DFT results

triclinic Ba3Te4O11 (P-1, triclinic) by r2SCAN+rVV10 → shear modulus μ 19 GPa, elastic modulus 50 GPa
chalcopyrite SnZnP2 (I-42d, tetragonal) by hybrid DFT (HSE06) → bulk modulus calculated with the HSE06 hybrid functional 72.7 GPa, shear modulus calculated with the HSE06 hybrid functional 43 GPa, HSE06 Young's modulus 107 GPa; vs lab value: bulk modulus = 69.4 GPa (chalcopyrite, 298 K)
monoclinic Zr5HfN6(131) slab (C2/m, monoclinic) by DFT (r2SCAN) → E_surf 1.58 J/m2
orthorhombic WVO4 (Pbcn, orthorhombic) by r2SCAN+U+rVV10 → formation energy -2.30 eV/atom
murdochite-type MnMg6O8 by DFT (r2SCAN) → calculated smallest valence-to-conduction band separation at the same k-point 3.38 eV
famatinite Cu3SbS4 (I-42m, tetragonal) by derived from VASP (r2SCAN) and from the RPA on formation and cohesion (on r2SCAN's orbitals) → formation energy difference (RPA − DFT) 0.016 eV/atom
orthorhombic Fe4DySi2 (Pnnm, orthorhombic), spin-unpolarized by DFT (r2SCAN) (remark: 4f levels left out) → calculated E_gap 0.00 eV
orthorhombic CdY3N(010) slab (Imma, orthorhombic) by DFT (r2SCAN) → E_surf 1.22 J/m2
alpha-GaLiO2 by DFT (r2SCAN) → formation energy -2.18 eV/atom
monoclinic Ba3Si2As4 (C2/c, monoclinic) by the Wannier-Mott model (on r2SCAN's masses and permittivity) (remark: by the Wannier-Mott model) → calculated exciton binding energy included in the optical gap 0.04 eV
monoclinic NiGeO2 (P2_1/c, monoclinic) by r2SCAN+U → formation energy -1.16 eV/atom
NaSr2Ta3O9 (P-3m1) by DFT (r2SCAN) → mass per unit volume 7.63 g cm⁻³, E_compound − E_competing phases 26 meV/atom, cohesive energy (E_coh) 6.68 eV/atom, electronic DOS g(EF) 0.19 per eV per atom
hexagonal RuLuGe(10-12) slab (P-62m, hexagonal) by DFT (r2SCAN) → work function 3.65 eV
trigonal Cd3Te2S (P3m1, trigonal) by r2SCAN+rVV10 → mass per unit volume 5.54 g cm⁻³, E_compound − E_competing phases 45 meV/atom, cohesive energy (E_coh) 2.57 eV/atom
rhombohedral Mg3Li2Si2(0001) slab (R-3m, rhombohedral) by DFT (r2SCAN) → work function 2.90 eV
hexagonal Ga3Ni2Y (P6/mmm, hexagonal) by derived from VASP (r2SCAN) and from the RPA on formation and cohesion (on r2SCAN's orbitals) → formation energy difference (RPA − DFT) -0.013 eV/atom